formula & symmetry & system & theory & remark & result \\
\hline
ThCr2Si2-type Co2LaSi2 & No. 139 & - & r2SCAN & - & theoretical band gap E_g 0.00 eV \\
Ca24Mg7O32Sn & No. 69 & - & r2SCAN0 & - & theoretical band gap E_g 4.00 eV \\
Ba4O16Sn11Yb & No. 6 & spin-unpolarized & r2SCANh & - & heat of formation -1.92 eV atom⁻¹ \\
AgLi2Sn & No. 216 & (111) face & r2SCAN & - & H2O adsorption energy (r2SCAN) -0.64 eV; NH3 adsorption energy (r2SCAN) -0.67 eV; r2SCAN adsorption energy difference (H2O minus NH3) 0.028 eV \\
Ho5Sb3 & No. 193 & - & r2SCAN & 4f moments left out; the magnetic order is undecided & largest atomic magnetic moment 0.17 Bohr magnetons; μ_0M 0.05 T; magnitude of the spin polarization at the Fermi level 12 % \\
MgGaVO4 & P4122 & (211) surface & r2SCAN+U & may be polar & surface formation energy 1.72 J/m² \\
HfNa2Te3 & No. 12 & (111) face & r2SCAN+rVV10 & - & surface formation energy 0.49 J/m² \\
F48Gd7TmV8 & No. 225 & - & r2SCAN+U & - & density ρ 3.77 g/cm^3; energy relative to competing phases 68 meV/atom \\